We ran r2SCAN on I substituting for Br (next to 1 Bi) in Cs3Bi2Br9 [P-3m1] (1 in 18) and found that its substitution energy E_sub is 0.45 eV.